When bis(ethylbenzene)molybdenum adsorbed on a full inhibitor layer of acetic acid (bound by AcOH + NH2* → C2H3O2* + NH3; 4.3 per nm²) on a-Si3N4 with 4.3 NH2/nm² and 4.3 NH/nm² (1.16 nm² cell) is calculated with transition-state theory on rev-vdW-DF2//r²SCAN+rVV10 (remark: not checked against measurements; crowded by its periodic images; one patch of a glass that a learned potential made; the slab has a lower form; with estimated vibrations), the Ea(molecular desorption, 250 °C) in the Arrhenius rate law is 0.71 eV, the log10 of the molecular desorption rate constant in s⁻¹ at 150 °C is 9.9, the log10 of the molecular desorption rate constant in s⁻¹ at 250 °C is 11.6 and the log10 of the molecular desorption rate constant in s⁻¹ at 350 °C is 12.7.
We ran ωB97X-D3(BJ) on gaseous AsMe2(SMe) (name: (methanethiolato)dimethylarsine) and found that its As partial atomic charge (Hirshfeld) is 0.17 e, its stockholder (Hirshfeld) charge on each methyl ligand is -0.04 e and its Hirshfeld charge on the methanethiolato ligand is -0.10 e.
We ran r²SCAN on r²SCAN+rVV10 geometries on a free-standing (100) film of 6 cation layers cut from antipolar orthorhombic (Pbca) ZrO2 (indexed on a 10.1 × 5.3 × 5.1 Å cell, with 1 × (O replaced by NH) on each face per 27 Å² cell) (remark: not checked against measurements) and found that its surface formation energy (mean of both faces, relative to the crystal and free NH3 and H2O at 0 K) is 2.62 J/m², its formation energy relative to bulk monoclinic P21/c and gas-phase NH3 and H2O at 0 K is 770.0 meV per cation, its parent-crystal ΔE vs. bulk monoclinic (P21/c) is 39.8 meV per cation and its formation energy per NH replacing one O of the pristine slab, using NH3 and producing H2O (negative if favorable) is 1.244 eV.
When a Si dangling bond (backed by two N and one O) with B in place of the Si near the interface of Si4O5N2 on Si(001) (1.9 Å into the amorphous Si4O5N2 from interface 1) is calculated with HSE06 (remark: one site in one model; not checked against measurements), the passivation reaction energy (negative if exothermic) exchanging atoms with α-rhombohedral B and Si (Fermi level at mid-gap of Si) is -0.15 eV.
When the second transition state in the aqueous oxidation of the Si-Sn bond of SiH2(OH)-SnH3 (a cluster model of SiGeSn) by HO2⁻ (3 further explicit waters, etchant at 1 mol/L, multistep oxidation; at this point: Si-Sn breaks) is calculated with ωB97M-V/SMD//B3LYP-D4, the Wiberg bond order between the central Si and the leaving Sn is 0.67, the IAO atomic charge at the Si centre is 1.01 e and the q_IAO(leaving Sn) is 0.23 e.
We ran r²SCAN on InAs (F-43m) at 6.25% C occupancy of the As site (1.1×10²¹ C atoms per cm³) (periodic array of neutral dopants, at the undoped r2SCAN+rVV10 lattice, no spin-orbit coupling) (remark: not checked against measurements) and found that its EV − EF (undoped host with the same number of holes in jellium) is 0.280 eV.
When one CO molecule in non-crystalline SiCN hydrogenated to 21 at.% H (cell formula Si46N32C26H28) (at one cell's lowest site, centred 2.3 Å from the nearest atom of the undisturbed glass, closest contact O to H 2.40 Å) is calculated with r²SCAN on r²SCAN+rVV10 geometries (remark: not checked against measurements; the glass is a bond-switching model; bonds of the glass change; for the intact gas, which may also react with the glass; counted from a lower form of the glass), the solution energy (relative to the free gas, negative if bound) is -0.06 eV.
We ran collision-limit rate theory on ωB97M-V//ωB97X-D3(BJ) on the gas-phase ligand exchange Nb(CH3O)5 + Al(CH3)3 → Nb(CH3O)4(CH3) + Al(CH3O)(CH3)2 (remark: not checked against measurements; no saddle was found, and the real rate may be far lower; the pair may be trapped as a complex) and found that its upper bound on log10(k∞/cm³ molecule⁻¹ s⁻¹) at 100 °C is -9.5, its upper bound on log10(k∞/cm³ molecule⁻¹ s⁻¹) at 200 °C is -9.5, its upper bound on log10(k∞/cm³ molecule⁻¹ s⁻¹) at 300 °C is -9.4 and its upper bound on log10(k∞/cm³ molecule⁻¹ s⁻¹) at 400 °C is -9.4.
We ran r²SCAN+SOC + Boltzmann transport with a constant relaxation time on YNiP (space group P63/mmc) (r2SCAN structure) (remark: the same calculation in r2SCAN missed its lab check on Hall coefficients for a constant mean free path) and found that its ordinary Hall coefficient R0 at 295 K in a weak field parallel to a (negative for electron-like carriers) is -1.74 ×10⁻¹⁰ m³/C, its 295 K low-field ordinary Hall coefficient (B along c, electrons negative, holes positive) is 7.99 ×10⁻¹⁰ m³/C and its ordinary RH at 295 K (low-field limit, directional average, negative if electron-like) is 1.50 ×10⁻¹⁰ m³/C.
When an excess hydrogen atom in a-Ti42Si8N50 (mean over cells) is calculated with r²SCAN (remark: not checked against measurements; the glass itself settled at a site, which makes this unsure; a learned potential made the glass), the zero-point correction to the solution energy at the most stable site (from H2 gas) is 0.06 eV and the zero-point correction to the activation energy of diffusion is -0.05 eV.
We ran r²SCAN+rVV10 on wurtzite GaN with Y on 8.33% of the cation sites ((0001) film at +2% biaxial strain, one quasi-random Ga44Y4N48 cell) (remark: not checked against measurements) and found that its static dielectric tensor component ε11 = ε22 at constant strain (3 ∥ c) is 10.76 and its low-frequency dielectric constant for E ∥ c, clamped cell is 12.04.
We ran RPBE-D3//r²SCAN+rVV10 on SiCl4 on an initially clean (110) surface of In0.5Ga0.5As (coverage 0.69 per nm², intact) (remark: the same calculation in r2SCAN+rVV10 missed its lab check; the alloy is an ordered stand-in; at best metastable, as a reacted form is lower in r2SCAN+rVV10) and found that its E_ads (negative for stable adsorption) is -0.40 eV.
We ran ωB97M-V//r²SCAN+rVV10 on an inhibitor layer of butanethiol (bound by BuSH + OH* → C4H9S* + H2O) on hexagonal La2O3(0001) surface with a hydroxyl density of 10.0 OH/nm² (1.20 nm² cell) (remark: r2SCAN+rVV10 missed its lab check on layers' densities and losses; the slab has a lower form) and found that its incremental reaction energy per molecule from 0 to 0.8 molecules per nm² is -0.54 eV, its incremental reaction energy per molecule from 0.8 to 1.7 molecules per nm² is -0.33 eV, its incremental reaction energy per molecule from 1.7 to 2.5 molecules per nm² is -0.23 eV, its incremental reaction energy per molecule from 2.5 to 3.3 molecules per nm² is -0.25 eV, its incremental reaction energy per molecule from 3.3 to 4.2 molecules per nm² is -0.05 eV and its incremental reaction energy per molecule from 4.2 to 5 molecules per nm² is 0.05 eV.
We ran r²SCAN ΔSCF on r²SCAN+rVV10 geometries on a Cl atom (bonded to B, and to Ir of the surface; one of 2 alike) of intact adsorbed BCl3 on bare Ir(111) (coverage 0.98 per nm²) (remark: its lab check passed, but had no case like this; at best metastable, as a reacted form is lower) and found that its binding energy Eb of the chlorine 2p3/2 level with respect to the Fermi energy after calibration to one experimental line is 198.65 eV.
We ran a collision-limit estimate on CCSD(T)//PBE0-D3(BJ) on the gas-phase reaction RhCp(C2H4)2 → Rh(C2H4)2 + Cp (remark: not checked against measurements) and found that its upper-bound log10 k(p→∞) at 200 °C, with k in s⁻¹ is -20.6, its upper-bound log10 k(p→∞) at 300 °C, with k in s⁻¹ is -13.6 and its upper-bound log10 k(p→∞) at 400 °C, with k in s⁻¹ is -8.6.
We ran ωB97M-V//ωB97X-D3(BJ) on CF3⁻ formation from SnH3(CF3) by gas-phase DEA with loss of neutral SnH3 (remark: not checked against measurements) and found that its Eth (thermochemical, 0 K) is 1.06 eV.